Calculated properties

Co2AlSi2 (P-3m1), Mn substituting for Co, 1 in 12 / rev-vdW-DF2 / density of states within about 0.4 eV of the Fermi level: 0.447 states/eV per atom
CuAsSe (Pnma), neutral Se vacancy, 24-atom cell / DFT (r2SCAN) / density of states within about 0.4 eV of the Fermi level: 0.144 states/eV per atom
γ-TiAl (P4/mmm), Ru substituting for Ti, 25% Ru / DFT (r2SCAN) / lattice constant a: 2.733 Å / lattice constant c: 4.105 Å / mean distance from the doped site to its 12 nearest neighbours: 2.790 Å / change in volume per atom: -4.513 %
CrSb₃S₈ (R3̄m) / mBEEF / magnetic moment: 0.16 μB per atom
CrIr (P-6m2) / DFT-LDA / density of states within about 0.2 eV of the Fermi level: 0.913 states/eV per atom / mean Fermi velocity: 4.057 10⁵ m/s
Cu₂ZnO₄ (R3m) / r2SCAN+rVV10 / density of states within about 0.4 eV of the Fermi level: 0.648 states/eV per atom
Al₂B₄SbPAs₄ (Cm) / DFT (PBEsol) / volume: 16.7 Å³ per atom
ScNi₂Zn(1 1 0) surface (P4/mmm), 11.0 Å thick film / DFT (PBEsol) / work function: 4.20 eV
Y₂OBr₂ (C2/m), two-dimensional structure, 2-layer / DFT-LDA / density of states within about 0.2 eV of the Fermi level: 0.668 states/eV per atom
W₃Mo₂S₁₀, neutral W antisite on the Mo site (W_Mo) (site 1 of 2) in a sheet, 30 atoms per supercell / hybrid DFT (HSE06) / electron affinity: 3.91 eV
Ti₄GeSi(1 0 1) surface (P4/mcc), 3.9 Å thick film / hybrid DFT (HSE06) / work function: 3.81 eV
Mg₂HgZnSe₄(1 0 0) surface (I4̄2m), 8.9 Å thick film / N12 (remark: doubtful: it includes the strain energy of another functional's geometry) / surface energy: 0.64 J/m²
A15 Nb₃Ir, Fe on the Ir site (Fe_Ir), 1 of 8 replaced / DFT (r2SCAN) / substitution energy: 2.33 eV
GaAlN₂(1 0 0) surface (Pca2₁), 13.6 Å thick film / DFT (r2SCAN) / surface energy: 2.16 J/m²
Cs2SeF2Cl4 (I4/mmm) / DD-r2SCANH / computed widest gap near the Fermi level: 5.278 eV / computed gap between filled and empty levels: 5.278 eV
HfNi₆Si₆(101̄1) surface (P6/mmm), 11.1 Å thick film / DFT (PBEsol) / computed band gap: 0.00 eV
Pd₂CoNiSb₈ (P1̄) / PBEsol+DMFT / largest lasting moment of a d shell in the paramagnet: 0.095 μB / largest instantaneous moment of a d shell: 1.343 μB / mass enhancement of the quasiparticles: 1.077
Y4ZnGa3 (Imm2), (100) surface, 9.9 Å film / BEEF-vdW / work function: 3.39 eV
Zr₃Ni₄As₂Sb₂ (I4̄2m) / DFT (r2SCAN) / volume: 18.8 Å³ per atom
VIr₃ (Pm3̄m), Au on the vanadium site (Au_V), 1 of 8 replaced / HISS / density of states within about 0.4 eV of the Fermi level: 0.394 states/eV per atom
HfAuAl(101̄0) surface (P6̄2m), 5.8 Å thick film / hybrid DFT (HSE06) / work function: 3.83 eV
FePd2Ni6 (C2/m), (100) surface, 10.2 Å film / MS-PBEl (remark: doubtful: it includes the strain energy of another functional's geometry) / surface energy: 2.51 J/m²
TiVRhGa(1 1 0) surface (F4̄3m), 10.8 Å thick film / DFT-LDA / magnetic moment: 0.62 μB per atom
B2 nickel monoaluminide, Zn on the Al site (Zn_Al), 6.25% Zn doping / DFT (PBEsol) / density of states within about 0.4 eV of the Fermi level: 0.451 states/eV per atom
TiSn₃S₈ (R3̄m), neutral native Sn interstitial (Snᵢ), 24-atom simulation cell, with respect to the elemental phases / DFT (PBEsol) (remark: doubtful) / formation energy: -0.79 eV
NaAg₃ZrSe₂S₂ (Cmm2) / DFT (r2SCAN) / hole mass (harmonic mean over directions): 0.701 m_e / shear modulus (Hill average): 11.73 GPa / Young's modulus (Hill average): 31.45 GPa / energy of mixing from NaAg3ZrSe4 and NaAg3ZrS4 in the P-43m structure: -1.912 meV/atom / Poisson's ratio (Hill average): 0.340 / longitudinal speed of sound in a polycrystal: 3.249 km/s
GeSi₃C₃Sn (Pm), Bi on the Sn site (Bi_Sn), 1 of 4 replaced / r2SCAN+SOC / density of states within about 0.4 eV of the Fermi level: 0.072 states/eV per atom
In₃Al₃P₅Sb (Cm), neutral Sb antisite on the In site (Sb_In) (site 1 of 3), 36 atoms per supercell / DFT (r2SCAN) / mean outward shift of the defect site's first shell of neighbours: 0.131 Å / largest shift of a host atom: 0.319 Å
AgZnGaTe₃(0 1 0) surface (Cm), 10.8 Å thick film / mTASK / electron affinity: 3.06 eV
HfAgGe₂(1 0 1) surface (P4/nmm), 10.7 Å thick film / DFT (r2SCAN) / surface energy: 1.51 J/m²
Fe₂Pt₂Pd₅(0 1 0) surface (C2/m), 5.7 Å thick film / DFT (PBEsol) / surface energy: 2.15 J/m²
TaNbS₄ (P2/m) / mBEEF / density of states within about 0.4 eV of the Fermi level: 0.488 states/eV per atom